Computed values

[PBEsol] CdGeAs2 in Cm: volume = 25.6 Å³/atom
[HSE06] Cd3HgS3Se in Cm, (010) surface, t_film = 6.3 Å: calculated smallest direct gap = 2.595 eV
[r2SCAN] Mg3Ag4Al in R-3m, neutral Al-on-Ag antisite (next to 6 Ag, 1 Al and 7 Mg), 32-atom cell: largest shift of a host atom = 0.051 Å
[r2SCAN] Sr2AlBiO6 in P2_1/c, substitutional germanium impurity at the aluminum site, 1 of 4 replaced: substitution energy = 3.54 eV